Simulation summary

| compound | symmetry | case | method | distance between Re and its nearest neighbor N in the +4 charge state [Å] | off-center distance of the Re dopant, charge state +4 [Å] | distance between Re and its nearest neighbor N in the +3 charge state [Å] | off-center distance of the Re dopant, charge state +3 [Å] | distance between Re and its nearest neighbor N in the +2 charge state [Å] | off-center distance of the Re dopant, charge state +2 [Å] |
|---|---|---|---|---|---|---|---|---|---|
| ScAl7N8 | Cm | Re at the Al position (Re_Al), atomically ordered alloy, substitution at the 2a Wyckoff site, 4 neighbouring N atoms, average site–N distance 1.91 Å | DFT-r2SCAN | 1.81 | 0.06 | 1.87 | 0.11 | 1.90 | 0.24 |